| Formula | Space group | Method | Activation energy for dissociative chemisorption of NH3(g) (ML potential energies and geometries) [eV] | NH3 dissociation barrier from the adsorbed state, with energies and relaxed structures from a machine-learned interatomic potential [eV] |
|---|---|---|---|---|
| CaCoSi(001) slab | #129 | PET-MAD (on structures that it relaxed, not DFT) | 0.11 | 0.75 |